1. free-standing (101) slab of tetragonal (P42/nmc) Hf0.5Zr0.5O2 with 5 cation layers, hkl in the 3.6 × 3.6 × 5.2 Å setting, alternating-plane Hf/Zr ordering, each face carrying 1 × (3 O → 2 N) in a 45 Å² surface cell: r²SCAN+rVV10 (remark: not checked against measurements; it may have no barrier to the lower form; only metastable) average bond length of 4-fold coordinated N at the surface with the lower vacuum level 2.14 Å, Bader charge averaged over N sites bound to 4 cations on the face of lower vacuum level -1.70 e